With GGA-PBEsol, we obtain for Zr3GeO8 (space group No. 121) ([001]–[110] shear strain: +1.2%) a calculated smallest direct gap of 4.188 eV.

Calculations on intermetallic Mo3Co2Cu3 (space group No. 189) with GGA-PBEsol yield a density of states within about 0.2 eV of the Fermi level of 1.030 states/eV per atom.